DFT results

- β-Si3N4, uniaxial [1-100] strain of +1.2%: DFT-PBEsol mean electron effective mass 0.49 electron masses [experimental value: Si3N4 (amorphous): electron mass 0.5 m_e (film, approximate value)]
- half-Heusler TaFeSb, -0.5% (001) biaxial strain: GLLB-SC (remark: doubtful) mean electron effective mass 0.36 electron masses
- Sc2O2Se (I4/mmm): LDA (VWN) mean electron effective mass 3.21 electron masses
- HfSnSi2O8 (P2), +1% (010) biaxial strain: DFT-PBE mean electron effective mass 0.45 electron masses
- ZrHf3O8 (Cm): DFT-PBE mean electron effective mass 3.32 electron masses
- Ge2SSe (P21/m): rev-vdW-DF2 mean electron effective mass 0.25 electron masses
- W3MoO12 (P4), -2% (001) biaxial strain: r2SCAN+rVV10 (remark: doubtful) mean electron effective mass 0.30 electron masses
- Pb2ZrTiO6 (P4/mmm), started as P4/mmm: DFT (LDA) mean electron effective mass 0.27 electron masses